First-principles data

## C (Fd-3m), Hg on C's site, charge +1, spin 3/2, about Td symmetry, nucleus: C with 4 C at 1.49 to 1.56 Å, 1.49 Å from the atom with the most spin, mean of 12 alike
HSE results
smallest-magnitude principal component of the carbon-13 HFC tensor: -3.87 MHz
¹³C hyperfine principal value A$_2$ (intermediate in magnitude): -5.53 MHz
principal ¹³C hyperfine coupling constant of largest magnitude: -6.51 MHz
part of the ¹³C hyperfine constant a$_{iso}$ due to core-electron spin polarization: 0.06 MHz

## 4H-carborundum, pair made of gallium replacing silicon and scandium replacing silicon (Ga$_\text{Si}$–Sc$_\text{Si}$), 4H polytype, charge -1, spin 1/2, on the hexagonal site of Si and the quasi-cubic site of Si, about Cs symmetry, nucleus: C with 3 Si at 1.84 to 1.85 Å and 1 Ga at 1.98 Å, 3.11 Å from the atom with the most spin, mean of 2 alike
HSE results
smallest-magnitude principal component of the carbon-13 HFC tensor: 1.21 MHz
¹³C hyperfine principal value A$_2$ (intermediate in magnitude): 1.41 MHz
principal ¹³C hyperfine coupling constant of largest magnitude: 11.2 MHz
part of the ¹³C hyperfine constant a$_{iso}$ due to core-electron spin polarization: -3.47 MHz